DFT results

With DFT (PBEsol), we obtain for AgPt2YO4 (space group I4/mmm) a ρ of 10.51 g/cc, an average nearest-neighbor distance ⟨d_NN⟩ of 2.039 Å, a lattice parameter along the a axis of 4.025 Å, a c-axis lattice parameter of 12.69 Å and a mean distance d_avg of the 8 nearest atoms from the Y site of 2.365 Å. With DFT (PBEsol), we obtain for CrTiCAs (space group R3m, no. 160) a ρ of 6.448 g/cc, an average nearest-neighbor distance ⟨d_NN⟩ of 2.153 Å, a lattice parameter along the a axis of 3.038 Å, a c-axis lattice parameter of 18.05 Å and a mean distance d_avg of the 6 nearest atoms from the As site of 2.645 Å. With DFT (PBE), we obtain for the nickel magnesium oxide Ni3MgO4 (space group Pm-3n, no. 223) a ρ of 5.765 g/cc, an average nearest-neighbor distance ⟨d_NN⟩ of 1.941 Å, a lattice parameter along the a axis of 5.340 Å and a mean distance d_avg of the 8 nearest atoms from the Mg site of 2.312 Å. With DFT (PBEsol), we obtain for B1 TiO a ρ of 5.611 g/cc, an average nearest-neighbor distance ⟨d_NN⟩ of 2.114 Å, a lattice parameter along the a axis of 4.229 Å and a closest interatomic contact involving titanium of 2.114 Å. When TiO (Fm-3m) is measured, the density is 4.93 g/cm³ (NaCl type, vacancies on both sublattices) and a = 4.18 Å (NaCl type, varies with oxygen content). Calculations on the Pd-Al compound PdAl (space group Pnma, no. 62) with DFT (r2SCAN) yield a ρ of 7.713 g/cc, an average nearest-neighbor distance ⟨d_NN⟩ of 2.567 Å, a lattice parameter along the a axis of 4.991 Å, a lattice parameter b of 4.393 Å, a c-axis lattice parameter of 5.240 Å and a mean distance d_avg of the 8 nearest atoms from the Al site of 2.680 Å. As measured, PdAl (rhombohedral, R-3) has a density of 7.75 g/cm³ (298 K, X-ray density, X-ray diffraction). With DFT (PBEsol), we obtain for CdS (space group P63mc) a ρ of 4.874 g/cc, an average nearest-neighbor distance ⟨d_NN⟩ of 2.518 Å, a lattice parameter along the a axis of 4.116 Å, a c-axis lattice parameter of 13.42 Å and a mean distance d_avg of the 4 nearest atoms from the Cd site of 2.519 Å. In experiments on CdS (wurtzite, zincblende), the density is 4.82 g/cm³ (300 K). Calculations on SnSTe (space group P-3m1, no. 164) with PBE+D3(BJ) yield a ρ of 5.762 g/cc, an average nearest-neighbor distance ⟨d_NN⟩ of 2.773 Å, a lattice parameter along the a axis of 3.846 Å, a c-axis lattice parameter of 12.53 Å and a mean distance d_avg of the 6 nearest atoms from the Sn site of 2.960 Å. Calculations on the hafnium zirconium selenide HfZr3Se8 (space group P-4m2, no. 115) with DFT (PBEsol) yield a ρ of 6.470 g/cc, an average nearest-neighbor distance ⟨d_NN⟩ of 2.668 Å, a lattice parameter along the a axis of 4.583 Å, a c-axis lattice parameter of 13.24 Å and a mean distance d_avg of the 2 nearest atoms from the Se site of 2.668 Å. Calculations on Cu2Al2HfSnO8 (space group Imm2, no. 44) with DFT (r2SCAN) yield a ρ of 6.517 g/cc, an average nearest-neighbor distance ⟨d_NN⟩ of 1.956 Å, a lattice parameter along the a axis of 5.850 Å, a lattice parameter b of 5.880 Å and a mean distance d_avg of the 6 nearest atoms from the Al site of 1.943 Å. Calculations on Si3Ge5 (space group P3m1, no. 156) with DFT (PBEsol) yield a ρ of 4.301 g/cc, an average nearest-neighbor distance ⟨d_NN⟩ of 2.397 Å, a lattice parameter along the a axis of 3.931 Å, a c-axis lattice parameter of 12.91 Å and a mean distance d_avg of the 4 nearest atoms from the Si site of 2.398 Å. With DFT (PBEsol), we obtain for NbSiC2 (space group P63mc, no. 186) a ρ of 4.957 g/cc, an average nearest-neighbor distance ⟨d_NN⟩ of 1.954 Å, a lattice parameter along the a axis of 3.184 Å, a c-axis lattice parameter of 11.06 Å and a mean distance d_avg of the 4 nearest atoms from the Nb site of 2.071 Å. Calculations on the Pd-Ni-Ag-Cu compound Pd2NiAg2Cu7 (space group Pmm2, no. 25) with DFT-LDA yield a ρ of 10.51 g/cc, an average nearest-neighbor distance ⟨d_NN⟩ of 2.548 Å, a lattice parameter along the a axis of 3.647 Å, a lattice parameter b of 3.670 Å, a c-axis lattice parameter of 11.01 Å and a mean distance d_avg of the 12 nearest atoms from the Pd site of 2.581 Å.